Q: What does r²SCAN give for an H atom (of a hydroxyl; nearest O at 0.973 and 2.50 Å; its O has In at 2.12 Å (which has 6 O), Zn at 2.13 Å (5 O), In at 2.31 Å (6 O)) at interstitial H (charge -1; as a hydroxyl; nearest metals In at 2.5 Å, Zn at 2.6 Å, In at 2.7 Å, In at 2.7 Å and In at 3.0 Å) in amorphous In-Ga-Zn-O (In:Ga:Zn = 4:1:1) (remark: such values missed their lab check, which had only other elements; a learned potential made the glass; it may ionize in a larger cell; metals trap two of the electrons, and in HSE06 such forms are almost never as stable as charge +1)?
A: The ²H quadrupole coupling constant C_Q is 0.276 MHz and the asymmetry parameter η of the electric field gradient tensor is 0.04.

Task: estimate the LAK on r2SCAN geometries result for an H atom (of a hydroxyl; nearest O at 1.011 and 1.63 Å; its O has In at 2.10 Å (which has 5 O), Ga at 2.22 Å (5 O), In at 2.28 Å (7 O)) at interstitial H (charge -1; as a hydroxyl; nearest metals In at 2.4 Å, Zn at 2.5 Å, Ga at 2.6 Å, Zn at 2.9 Å and In at 3.0 Å) in non-crystalline InGaZnO4 (remark: such values missed their lab check, which had only other elements; a learned potential made the glass; the structure isn't a minimum in HSE06; it may ionize in a larger cell; metals trap two of the electrons, and in HSE06 such forms are almost never as stable as charge +1).
Answer: ²H quadrupole coupling constant C_Q 0.168 MHz and asymmetry parameter η of the electric field gradient tensor 0.13

Q: What does LAK on r2SCAN geometries give for an H atom (neighbours Ga at 1.67 Å (which has 3 O), Zn at 1.70 Å (3 O); nearest O at 2.62 and 2.72 Å) at an O vacancy holding one H (charge -1; as H on metal; the missing O was bonded to 2 Ga and 2 Zn; nearest metals Zn at 1.9 Å, Ga at 2.1 Å, Ga at 2.1 Å, Zn at 2.2 Å and Zn at 3.2 Å) in amorphous ternary oxide containing gallium and zinc in a mole ratio of 1 to 1 (remark: such values missed their lab check, which had only other elements; a learned potential made the glass; metals trap two of the electrons, and in HSE06 such forms are almost never as stable as charge +1)?
A: The ²H quadrupole coupling constant C_Q is 0.067 MHz and the asymmetry parameter η of the electric field gradient tensor is 0.45.

Task: estimate the LAK on r2SCAN geometries result for an H atom (neighbours Ga at 1.59 Å (which has 4 O); nearest O at 2.46 and 2.59 Å) at an O vacancy holding one H (charge +1; as H on metal; the missing O was bonded to 3 Ga; nearest metals Ga at 1.8 Å, Ga at 2.0 Å, Ga at 2.3 Å, Ga at 3.1 Å and Ga at 3.2 Å) in non-crystalline Ga2O3 (remark: such values missed their lab check, which had only other elements; a learned potential made the glass).
Answer: ²H quadrupole coupling constant C_Q 0.069 MHz and asymmetry parameter η of the electric field gradient tensor 0.13